Formula  System  Theory  Remark  Result
amorphous InGaZnO₄ with a low mass density of 4.75 g cm⁻³  Ga atom (bonded to 4 O; 3.44 Å from the defect) at interstitial H (charge +1; as a hydroxyl; nearest metals Zn at 2.5 Å, In at 2.6 Å, Ga at 2.6 Å, Zn at 2.6 Å and Zn at 2.8 Å)  HSE06 on r2SCAN geometries  such values missed their lab check; a learned potential made the glass; includes a lasting rearrangement of the glass  ⁷¹Ga C_Q 21.0 MHz
reaction Rh(MeCp)* + H* → Rh* + MeCpH* on Rh(111)  MeCpH: 1-methylcyclopentadiene  RPBE//rev-vdW-DF2  the saddle is only one stage's, and another may be higher; DFT didn't follow the whole path  ΔE‡ from the separately adsorbed reactants 1.94 eV